Computed values

formula	symmetry	case	functional	remark	EA [eV]
half-Heusler BiDyNi	-	(100) face, terminated by half a layer of Ni, with DyBi beneath, from the bulk band edges	r2SCAN	4f levels left out	3.35
CsNdTe2	R-3m	(0001) surface, ending in half a plane of Cs over Te, from the bulk band edges	r²SCAN+rVV10	4f levels left out	0.36
Sr2MnMoO6	P21/c	(10-1) surface, ending in O over O and O, from the bulk band edges	HSE06	-	3.56
RbCuO2 (rubidium copper oxide)	Cmcm	(010) face, Rb-terminated, with 2 O beneath, from the bulk band edges	r2SCAN	-	1.85
Al(OH)2Br·2H2O	C2/c	(100) surface, ending in half a plane of H over half a plane of H and O, from the bulk band edges	r²SCAN+rVV10	-	1.12
alpha-O4TeV	-	(010) face, O-terminated, with V, Te and O beneath, from the bulk band edges	HSE06	-	4.81
orthorhombic Ca3Mn2O7	Cmc2_1	(100) face, O-terminated, with Ca beneath, from the bulk band edges	r²SCAN+U	-	2.80
La3FeSiS7	P63	(11-20) surface, ending in La over La and S, from the bulk band edges	HSE06	-	1.90
BCl2H4KZn	P2_1/m	(10-1) face, Cl-terminated, with H and ZnBH2 beneath, from the bulk band edges	r2SCAN	-	2.72
Ba3LaInO6 (barium lanthanum indium oxide)	R-3c	(11-20) face, terminated by 2 Ba, with 2 O beneath, from the bulk band edges	HSE06	-	-0.12
B2Ba2ClGdO6	P2_1/m	(001) face, Ba-terminated, with Cl beneath, from the bulk band edges	HSE06	-	-0.17
LaS2	Pnma	(100) surface, ending in half a plane of S over half a plane of S, LaS, LaS and S, from the bulk band edges	HSE06	-	4.43
AsO6SbSr	P312	(10-11) face, terminated by 2 O, with Sb beneath, from the bulk band edges	HSE06	-	3.41
Ba3Hf2TiO9	P-3m1	(01-11) surface, ending in Hf2TiO6 over Ba3O3, from the bulk band edges	HSE06	-	2.65
HfTiO4 (hafnium titanium oxide)	Cmmm	(100) face, O-terminated, with HfTiO2 beneath, from the bulk band edges	HSE06	-	4.96
BaMg2O8P2	R-3	(01-12) face, O-terminated, with Mg, O and O beneath, from the bulk band edges	HSE06	-	-0.04
MoN2 (molybdenum nitride)	P-6m2	(10-12) face, N-terminated, with MoN beneath, from the bulk band edges	HSE06	-	4.33
SrSnS3 (strontium tin sulfide)	Pnma	(101) face, S-terminated, with Sr beneath, from the bulk band edges	r2SCAN	-	4.76
GeN4SiZn2	I-4	(110) face, N-terminated, with ZnGe beneath, from the bulk band edges	r2SCAN	-	3.43
AsSe2	C2/m	(110) face, As-terminated, with AsSe beneath, from the bulk band edges	HSE06	-	4.01
SrTi4O8 (strontium titanium oxide)	P-1	(011) face, terminated by half a layer of O, with half a layer of O and Ti beneath, from the bulk band edges	r²SCAN+U	-	4.33
ClCrO3Rb	P2_1/c	(100) face, O-terminated, with Rb beneath, from the bulk band edges	HSE06	-	4.14
Ca2MnVO6	P21/m	(010) surface, ending in Ca2O2 over 2 O, from the bulk band edges	HSE06	-	1.73
Cu4NiSi2S7	P1	(-111) surface, ending in S over Ni, from the bulk band edges	r2SCAN	-	5.58